Calculated properties

GeSiO4 (space group Pmn21), (100) surface, 6.9 Å film / DFT-LDA / calculated electronic band gap: 1.23 eV